Compound & Space group & Functional & Formation energy [eV per atom] \\
\hline
tetragonal YCuZnGa2 & I4mm, #107 & PET-OMat-S (machine-learned potential) & -0.43 \\